Calculations on Zn3As2 (Ia-3) ((001) in-plane biaxial strain of -2%) with DFT (PBE) yield a strain-induced change in total energy of 4.500 meV atom⁻¹ and an average of the two in-plane principal stresses (tension taken as positive) of -1.564 GPa. With PET-OMAD-S (machine-learned potential), we obtain for TiNb2CN2 (Imm2) (+2.25% axial strain along [001] at fixed cross-section) a strain-induced change in total energy of 7.238 meV atom⁻¹ and a uniaxial stress (+ tensile, − compressive) of 9.803 GPa. With GFN1-xTB (tight binding), we obtain for Ge3Si7 (Cm) (+3% shear strain between [001] and [010]) a strain-induced change in total energy of 2.445 meV atom⁻¹ and a τ of 1.151 GPa. With DFT-LDA, we obtain for wurtzite AlN (P63mc) ((0001) in-plane biaxial strain of -0.75%) a strain-induced change in total energy of 1.719 meV atom⁻¹ and an average of the two in-plane principal stresses (tension taken as positive) of -3.624 GPa. With DFT (PBE), we obtain for Sr2ZnWO6 (P21/c) (+1.5% biaxial strain in the (001) plane) a strain-induced change in total energy of 2.727 meV atom⁻¹ and an average of the two in-plane principal stresses (tension taken as positive) of 2.311 GPa. Calculations on PbSi5N8 (R-3m) ((0001) in-plane biaxial strain of +3%) with GFN1-xTB (tight binding) yield a strain-induced change in total energy of 23.78 meV atom⁻¹ and an average of the two in-plane principal stresses (tension taken as positive) of 12.44 GPa. With PET-MAD-S 1.6 (machine-learned potential), we obtain for Ba2ZrTiO6 (Fm-3m) (under uniaxial strain of -0.5% in the [001] direction) a strain-induced change in total energy of 0.276 meV atom⁻¹ and a uniaxial stress (+ tensile, − compressive) of -1.323 GPa. With DFT (r2SCAN), we obtain for HfOsSi (P-62m) (under uniaxial strain of -2.4% in the [11-20] direction) a strain-induced change in total energy of 9.360 meV atom⁻¹ and a uniaxial stress (+ tensile, − compressive) of -8.026 GPa.